DFT results

gaseous MoCp2(NH2), name: amidobis(cyclopentadienyl)molybdenum by ωB97M-V//ωB97X-D3(BJ) -> lowest-energy spin multiplicity 2
Hf3Ni7 [P-1, No. 2], r2SCAN-relaxed structure, a < b < c by r2SCAN -> mean Fermi velocity vF 2.23 ×10⁵ m/s